compound, space group, system, functional, bond length d of the most stretched Fe–Fe pair at a shear strain of 17.5% [angstrom], bond length d of the most stretched Fe–Fe pair at a shear strain of 21% [angstrom]
cubic Fe (elemental iron), Im3̄m, "(112)[111̄] shear loading, all other σij = 0", PBEsol, 2.599, 2.644